Within GGA-PBEsol, the (112̄0) surface plane of Al₇Ag₂ [P3̄1m, trigonal] (5.1 Å slab) (remark: doubtful) is found to have a DOS within ~0.2 eV of EF of 0.293 states/eV per atom.
Within HSE, the (110) surface plane of PdLa₂Ca [Pnma, orthorhombic] (9.0 Å slab) is found to have a DOS within ~0.2 eV of EF of 0.963 states/eV per atom.